Calculated properties

Si vacancy with added 4 H near the interface of nitrided SiO2 on 4H-SiC(11-20), Δz = 2.2 Å into 4H-SiC from interface 1 by HISS (remark: one site in one model; the defect moves or rebonds away from this site; includes a wider rearrangement of the stack; not checked against measurements) => energy required to remove 4 H as free atoms, with the charge staying at +1 14.14 eV, energy required to remove 4 H as free atoms, with the charge staying at 0 16.35 eV, binding energy (positive if bound) relative to 4 free H atoms (Fermi level at mid-gap of 4H-SiC) 16.28 eV